Calculated properties

At the r²SCAN level, Mn at an interstitial site (Mn_i) in cubic O3Y2 (remark: a lower state may be missing) shows a local moment on the Mn atom (charge +4, in its PAW sphere) of 2.81 μB, a local moment on the Mn atom (charge +3, in its PAW sphere) of 3.59 μB, a local moment on the Mn atom (charge +2, in its PAW sphere) of 4.25 μB, a local moment on the Mn atom (charge +1, in its PAW sphere) of 3.54 μB, a local moment on the Mn atom (charge 0, in its PAW sphere) of 2.79 μB and a local moment on the Mn atom (charge -1, in its PAW sphere) of 2.66 μB. According to PBEsol, substitutional P (P_Nb) in Nb in Im-3m, cubic (remark: this method makes the host too soft in shear; this method missed its lab check) has a slope of the formation energy with tensile biaxial strain in the (110) plane of 39 meV/% and a slope of the formation energy with tensile strain under uniaxial stress along [100] of 24 meV/%. At the r2SCAN with HSE06 band edges + a polaron self-interaction correction level, a Be-for-Ge substitution (Be_Ge) in alpha-quartz GeO2 (Δμi = 0 for all elements, relative to the elemental phases) (remark: not checked against measurements) shows a formation energy with Fermi level in mid gap of 1.91 eV and a most stable charge with Fermi level in mid gap of -1 e. According to rev-vdW-DF2//r2SCAN+rVV10, the etch reaction CaF2(s) + 2 C2H6(g) → Ca(C2H5)2(g) + 2 HF(g) of CaF2 bulk in Fm-3m (remark: only r2SCAN+rVV10 has a lab check's verdict) has an overall reaction energy per atom removed of 9.83 eV. According to r²SCAN, Ni_i in amorphous Ni50Ta50 (largest interstitial voids as initial sites, relaxed, arithmetic mean over sites) (remark: not checked against measurements; a learned potential made the glass) has a solution energy (against bulk Ni) of -0.03 eV. According to LAK on r2SCAN geometries, a Ga atom (bonded to 5 O; 3.35 Å from the defect) at an O vacancy holding one H (charge -1; as H on metal; the missing O was bonded to 2 In and 2 Ga; nearest metals Ga at 1.6 Å, Ga at 1.7 Å, In at 2.5 Å, In at 2.9 Å and In at 3.5 Å) in amorphous In-Ga-Zn oxide (In:Ga:Zn = 3:2:1) (remark: such values missed their lab check; a learned potential made the glass; metals trap two of the electrons, and in HSE06 such forms are almost never as stable as charge +1; includes a lasting rearrangement of the glass) has a quadrupole coupling C_Q of ⁷¹Ga of -21.6 MHz. At the r²SCAN level, an O atom (of a hydroxyl; neighbours Ga at 1.85 Å (which has 4 O), Zn at 2.10 Å (4 O), Zn at 2.23 Å (3 O); H at 1.017 Å; 1.02 Å from the defect) at interstitial H (charge -1; as a hydroxyl; nearest metals Ga at 2.2 Å, Zn at 2.4 Å, Zn at 2.5 Å, Ga at 2.5 Å and Zn at 2.6 Å) in a-InGaZnO (In:Ga:Zn = 1:2:1) (remark: such values missed their lab check; a learned potential made the glass; metals trap two of the electrons, and in HSE06 such forms are almost never as stable as charge +1; includes a lasting rearrangement of the glass) shows a quadrupole coupling C_Q of ¹⁷O of 4.56 MHz and a field-gradient asymmetry η of 0.77. At the level of a collision-limit estimate on ωB97M(2)//PBE0-D3(BJ) with Lindemann falloff, the gas-phase reaction Co(Me-amd)2 → Co(CH3NC(CH3)N)(Me-amd) + CH3 (Me-amd: N,N'-dimethylacetamidinate) (remark: not checked against measurements; a ground state's spin is unsure) shows a log10 of an upper bound on the rate constant in s⁻¹ (300 °C, in 100 Pa of N2) of -6.9. According to r²SCAN, MoSi2 in P6222, hexagonal (C40 phase, under uniaxial tensile stress along [0001]) (remark: not checked against measurements; treated as a metal, though r2SCAN gives it a small gap; approximate; only a few wavevectors were tested) has a true stress at the first instability (by a soft phonon) of 31.0 GPa and an engineering tensile strain at the first instability of 14.9 %. At the HSE06 level, a N-for-O substitution (N_O) in o-HfO2 in Pca21, orthorhombic (O site type: 3 × Hf at mean 2.10 Å, spin polarization 1 μB at q = +4 and 0 μB at q = +3) (remark: it has rearranged away from the named sites; one charge is never the lowest (negative U); such energies were too low in their lab check) shows a vertical emission energy if radiative (electron capture at charge +4) of 3.74 eV and a vertical photoionization energy (hole release from charge +4) of 2.35 eV. According to r2SCAN+rVV10 on rescaled r2SCAN geometries, F trapped at a vacancy in V in Im-3m, cubic (equilibrium vacancies, 1 bar HF + 1 bar H2, compound formation excluded) (remark: not checked against measurements; run without spin, though r2SCAN would give the crystal moments) has a log10 of the solubility in F atoms per host atom (100 °C) of -24.9, a log10 of the solubility in F atoms per host atom (400 °C) of -15.5 and a log10 of the solubility in F atoms per host atom (800 °C) of -11.1. According to r2SCAN+rVV10, the band of the Si-Cl stretch of Cl bonded to Si (2 modes per cell) at the reacting site after the step SiH2Cl2(g) → SiH2Cl* + Cl* (at two bonded surface atoms (bare Si and bare Ge)) on otherwise H-covered Si(110) (1.3 nm² cell) (remark: the product may have lower forms) has a harmonic wavenumber of the band's lowest mode of 510 cm-1, a harmonic wavenumber of the band's highest mode of 540 cm-1, a harmonic wavenumber (as seen by a field normal to the surface) of 539 cm-1 and a harmonic wavenumber (as seen by a field parallel to the surface) of 526 cm-1. According to RPBE//r2SCAN+rVV10, the removal of one surface atom as Rh(g) on Rh(111) + 5.4 F/nm² (adsorbed on the bare surface) (0.75 nm² supercell) (remark: not checked against measurements; an upper bound; r2SCAN+rVV10's magnetism here may be an artefact) has a removal energy (at the easiest site found, with any ligands taken from the surface) of 5.21 eV. At the r²SCAN level, GaSb (F-43m) with a substitutional germanium concentration of 1.1×10²¹ cm⁻³ (6.25% of the antimony sublattice) (periodically arranged neutral dopants, cell fixed to the undoped r2SCAN+rVV10 one) (remark: not checked against measurements) shows a change from spin-orbit coupling in the Fermi level's depth in the band (undoped host with as many holes in rigid bands) of 0.197 eV. According to RPBE, ruthenium diffusing along a symmetric Σ3 (111)[1-10] tilt grain boundary in BCC molybdenum (remark: the same calculation in r2SCAN missed its lab check) has a segregation energy from its most stable site in bulk Mo (negative if bound) of -1.07 eV. At the ωB97X-D3(BJ) level, the gas-phase formation of MoF4 and HCl from MoClF3 and HF by protonolysis shows a Mo-F distance (new bond in the first product) of 1.85 Å, a Mo-F Mayer bond order (new bond in the first product) of 0.87, a Hirshfeld charge on the Mo in the first product of 1.01 e, a H-Cl distance (new bond in the second product) of 1.28 Å and a H-Cl Mayer bond order (new bond in the second product) of 0.99. According to r2SCAN ΔSCF on r2SCAN+rVV10 geometries, a Br atom (bonded to 3 Cu of the surface) of reacted SiH2Br2 (split into BrH2Si (on Cu) and Br (on Cu)) on clean Cu(111) (at a coverage of 1.14/nm²) (remark: its lab check passed, but had no case like this; other products may be lower) has a core-level Br 3d5/2 binding energy (from the Fermi level, calibrated to one measured line) of 68.72 eV. According to PBEsol, V at the coincidence interface of Rh(111) with Al-terminated α-Al2O3(0001) (one solute atom per 0.75 nm², matched at 3:1 surface cells, rotated by 30°, Al2O3 strained by -2.2% and -2.2%) (remark: not checked against measurements; an idealized interface, with no sites tried inside the Al2O3; the cell's two interfaces act on each other across the thin layer) has a segregation energy from a substitutional site in bulk Rh (negative if bound) (most stable site) of -0.38 eV. At the HSE06 level, interstitial H near the interface of HfO2 on Si(001) (0.1 Å into the amorphous HfO2 from interface 2, the lower (001) face of Si against HfO2, bonded to 1 O at charge +1, bonded to 1 H at charge -1, Fermi level at the VBM of Si, against H2 molecules) (remark: one site in one model; its depth differs with its charge; not checked against measurements) shows a formation energy (charge +1) of -0.68 eV. At the HSE06 level, N on Si's site near the interface of pseudomorphic Si0.75Ge0.25 on Si(001) (7.2 Å into the Si from interface 1, at a site bonded to 4 Si) (remark: one site in one model) shows a net spin moment (charge state +1) of 0.00 μB, a length of the N atom's shortest bond, to Si (charge state +1) of 2.010 Å and an intrinsic atomic orbital (IAO) charge of the N atom (charge state +1) of -0.79 e. At the optB88-vdW//rev-vdW-DF2 level, the NH3* → NH2* + H* step on the (10-15) facet of Ru precovered with 2.2 TMM per nm² (1.35 nm² cell, tmm: trimethylenemethane) (remark: the same calculation in rev-vdW-DF2 missed its lab check on clean surfaces' barriers; the layer has a lower arrangement that the search missed; counts from the reactant's rearranged layer; the top may be too high, as its layer is in a higher form than the reactant's; the search may have missed a lower arrangement of the layer; any barrier to entering the layer is left out) shows an energy of the transition state relative to the gas-phase reactant of -0.16 eV. At the HSE06 level, V_O + 2 F near the a-La2O3/a-SiO2 interface (1.8 Å from interface 1 on the amorphous La2O3 side) (remark: one site in one model; the defect moves or rebonds away from this site; a lower structure may be missing; includes a wider rearrangement of the stack; not checked against measurements) shows a binding energy (positive if bound) relative to 2 free F atoms (charge +2 before and after) of 8.64 eV, a binding energy (positive if bound) relative to 2 free F atoms (Fermi level at the VBM of amorphous La2O3) of 8.64 eV and a binding energy (positive if bound) relative to 2 free F atoms (Fermi level at mid-gap of amorphous La2O3) of 10.04 eV. At the r²SCAN level, a Ga-for-C substitution (Ga_C) in CTa2 in P-3m1, trigonal (remark: not checked against measurements) shows a solution energy (against bulk Ga and diamond) of 5.71 eV. According to r2SCAN ΔSCF, an O atom (neighbours Ga at 1.78 Å (which has 4 O), Ga at 1.79 Å (4 O); 3.12 Å from the defect) at an O vacancy (charge +2; the missing O was bonded to 2 In and 1 Ga; nearest metals In at 2.2 Å, In at 2.3 Å, Ga at 2.8 Å, Ga at 3.3 Å and Ga at 3.5 Å) in amorphous In-Ga oxide (In:Ga = 1:2) (remark: not checked against measurements; a learned potential made the glass; includes a lasting rearrangement of the glass; without the cell's charged background, about 0.2 eV higher per unit of positive charge) has a core-level O 1s binding-energy shift (relative to its element's mean in the defect-free film) of -0.44 eV. At the r2SCAN ΔSCF level, substitutional Co (Co_C) in diamond (C) (charge +1, atom: C with 3 C at 1.51 Å and 1 Co at 1.74 Å, 1.7 Å from the defect) (remark: such values missed their lab check; one k-point can split like atoms by about 0.3 eV) shows an initial-state part of the C 1s shift (relative to the perfect crystal) of 0.60 eV. At the r2SCAN+rVV10 level, the etch step (*N)2(*NH)SiH + HF(g) + NH3(g) → (*N)2(*NH)SiF + H2(g) + NH3(g) (HF replacing H, with NH3 as the proton's relay) on β-Si3N4(0001) with 6.0 × 10¹⁴ Si-H and 6.0 × 10¹⁴ NH cm⁻² (cell area 1.50 nm²) (remark: the saddle covers only part of the step; charges from the smooth valence density) shows a Bader charge of the reacting Si atom at the transition state of 3.11 e, a Bader charge of the reacting F atom at the transition state of -0.87 e and a Bader charge of the reacting N atom at the transition state of -1.24 e. According to LC-ωPBE-D3(BJ)/SMD//B3LYP-D4 with no outer waters, the aqueous conversion of [Cu(C2H2N3)(C2H3N3)(H2O)3]⁺ (square pyramidal, doublet, ligand bound by 2 ring N, protonated at ring N) to [Cu(C2H2N3)(C2H3N3)(H2O)4]⁺ (octahedral, doublet, ligand bound by 2 ring N, protonated at ring N) (balanced by liquid water; ligand, in any protonation state: 1,2,4-triazole) (remark: not checked against measurements) has a standard Gibbs energy change at 25 °C of 12.0 kJ/mol. According to r2SCAN+rVV10, an isolated slab of 6 cation layers cleaved from bulk brookite TiO2 parallel to (010) (top and bottom surfaces each with 2 HF added per 47 Å², Miller indices of the 9.2 × 5.4 × 5.1 Å cell) (remark: not checked against measurements; sensitive to the arrangement of H) has a mean cation Bader charge in cation layer 1 (counted from the face with the higher vacuum level) of 2.34 e, a mean cation Bader charge in cation layer 2 (counted from the face with the higher vacuum level) of 2.34 e, a mean cation Bader charge in cation layer 3 (counted from the face with the higher vacuum level) of 2.35 e, a mean cation Bader charge in cation layer 4 (counted from the face with the higher vacuum level) of 2.35 e, a mean cation Bader charge in cation layer 5 (counted from the face with the higher vacuum level) of 2.34 e and a mean cation Bader charge in cation layer 6 (counted from the face with the higher vacuum level) of 2.34 e. According to ωB97X-D3(BJ), gaseous BMe2(dmae) (name: (2-dimethylaminoethoxy)dimethylborane) has a largest C-B-N angle of 111 degrees, a smallest C-B-O angle of 113 degrees, a largest C-B-O angle of 115 degrees and a N-B-O angle of 96 degrees. At the r2SCAN molecular dynamics level, the recoil ejection of ZnCl from the surface of OH-terminated a-InGaZnO4, reconstructed, with 6.9 Cl/nm² substituted for OH (13.2 eV outward normal kick, whole ZnCl moiety with shared ligands, anchored by 3 Zn-O, 1 Zn-Cl and 2 Cl-Zn bonds, Zn 1.70 Å below the highest atom, 1.16 nm² cell, 0 K, 1 trajectory) (remark: a learned potential made the glass) shows a rise of the ZnCl (at 10.25 fs) of 0.510 Å, a rise of the ZnCl (at 21.63 fs) of 1.04 Å, a rise of the ZnCl (at 33.74 fs) of 1.56 Å, a rise of the ZnCl (at 46.46 fs) of 2.08 Å, a rise of the ZnCl (at 59.17 fs) of 2.57 Å and a rise of the ZnCl (at 71.74 fs) of 3.02 Å. According to HSE06, Mo on Ti's site in rhombohedral BaTiO3 in R3m has a zero phonon line (hole capture at charge +1) of 2.60 eV, a relaxation energy (hole capture at charge +1) of 1.09 eV, a mean phonon energy (hole capture at charge +1) of 78 meV, a lower bound on the Huang Rhys factor (hole capture at charge +1) of 14.0, a classical barrier to nonradiative capture (hole capture at charge +1) of 0.52 eV and an emission peak if radiative (hole capture at charge +1) of 1.51 eV. According to HSE06 (partly with r2SCAN force constants) + T-matrix and Boltzmann transport, Cr on Ge's site in zinc-blende GeSi in F-43m (ordered model, charge -1, 3 unpaired electrons, no free-carrier scattering, 1e20 defects/cm³) (remark: the same calculation in r2SCAN missed its lab check on dopants that give free carriers; leaves out scattering by the defect's spin or reorientation; rough, as its electronic state depends on the k-points; the real, disordered material conducts heat much less well; rough, as an atom is too loosely held to be harmonic) has a mean phonon-defect scattering rate (0.5 THz) of 640 ns⁻¹, a mean phonon-defect scattering rate (1 THz) of 56 ns⁻¹, a mean phonon-defect scattering rate (1.5 THz) of 34 ns⁻¹, a mean phonon-defect scattering rate (2 THz) of 37 ns⁻¹, a mean phonon-defect scattering rate (3 THz) of 110 ns⁻¹ and a mean phonon-defect scattering rate (4 THz) of 79 ns⁻¹.